{"compound": "Co₂PtNi", "space_group": "No. 123", "system": "Co_Ni⁰, 32-atom cell, chemical potentials of the pure elements", "method": "SevenNet-0 (machine-learned potential)", "defect formation energy [eV]": 0.12}
{"compound": "Pd₂Au₈Ag", "system": "film, in (110) orientation,, thickness t ≈ 8 Å (ordered-cell indices), Ni substitution at the outermost Au sites", "method": "PBEsol", "density of states within about 0.2 eV of the Fermi level [states/eV per atom]": 0.731, "spin polarisation near the Fermi level [%]": -46.32, "largest spin moment on one atom [μB]": 0.443}
{"compound": "TaCo₂Ni", "system": "film, in (100) orientation,, ~9 Å thick, outermost Co replaced by Cu", "method": "r2SCAN", "density of states within about 0.2 eV of the Fermi level [states/eV per atom]": 0.628, "spin polarisation near the Fermi level [%]": -17.09, "largest spin moment on one atom [μB]": 1.432}
{"compound": "MgNiP₂O₇", "space_group": "No. 5", "system": "V_O⁰ (site 3 of 4), 33-site supercell", "method": "r2SCAN", "net spin moment of the cell [μB]": 6, "largest spin moment on one atom [μB]": 1.739}
{"compound": "Mg₂Ge₂PAs₃", "space_group": "No. 5", "system": "Si_Ge, 1 of 8 replaced", "method": "r²SCAN+D3(BJ)-ATM+SOC", "remark": "doubtful: it includes the strain energy of another functional's geometry", "substitution energy [eV]": -0.32}
{"compound": "TaWN", "space_group": "P4/nmm", "system": "(100) surface, 6.1 Å film", "method": "rev-vdW-DF2", "density of states within about 0.2 eV of the Fermi level [states/eV per atom]": 0.711}
{"compound": "Ba₂PtAl₂", "space_group": "No. 166", "system": "(11-20) face, thickness t = 8.6 Å", "method": "PBEsol", "work function [eV]": 2.64}
{"compound": "MnNi₂Ga₃", "space_group": "No. 123", "system": "(101) face, thickness t = 10.5 Å", "method": "PBEsol", "surface energy [J/m²]": 1.82}
{"compound": "Sc₃P", "space_group": "No. 62", "system": "V_Sc⁰ (14-fold site), 32-site supercell", "method": "HLE17", "density of states within about 0.4 eV of the Fermi level [states/eV per atom]": 1.309}
{"compound": "Ti₄N₂PSb", "space_group": "No. 187", "system": "V_Sb⁰, 32-site supercell", "method": "PBEsol", "density of states within about 0.4 eV of the Fermi level [states/eV per atom]": 0.540}
{"compound": "Zr₂NiGeSi", "space_group": "No. 12", "method": "SevenNet-l3i5 (machine-learned potential)", "shear modulus (Hill average) [GPa]": 66.19, "Young's modulus (Hill average) [GPa]": 173.1, "highest zone-centre vibration of the computed cell [cm⁻¹]": 386.8, "Poisson's ratio (Hill average)": 0.307, "longitudinal speed of sound in a polycrystal [km/s]": 5.894, "transverse speed of sound in a polycrystal [km/s]": 3.109}
{"compound": "TiIrPt2", "space_group": "P4/mmm", "system": "neutral Ir vacancy, 32-atom cell, from the pure elements", "method": "r²SCAN+SOC", "defect formation energy [eV]": 1.59}
{"compound": "GeSiC", "space_group": "No. 109", "method": "r2SCAN", "energy of formation [eV per atom]": 0.39}
{"compound": "TiCuB", "space_group": "Cmcm", "system": "C substituting for B, 1 in 10", "method": "r2SCAN", "lattice constant a [Å]": 3.263, "lattice constant b [Å]": 13.21, "lattice constant c [Å]": 2.979, "mean distance from the doped site to its 2 nearest neighbours [Å]": 1.663, "change in volume per atom [%]": -0.822}
{"compound": "BeZn₃S₂Se₂", "space_group": "No. 160", "system": "(11-20) face, thickness t = 5.7 Å", "method": "SG4", "remark": "doubtful: it includes the strain energy of another functional's geometry", "surface energy [J/m²]": 0.46}
{"compound": "IrInO4", "space_group": "P21/c", "method": "r2SCAN", "mean distance from In to its 6 nearest neighbours [Å]": 2.159}